Calculated properties

Calculations on monoclinic Al2AsInSb2 in #8 with PET-OMAD-S (machine-learned potential) yield a formation energy from the elements of -0.2 eV atom⁻¹.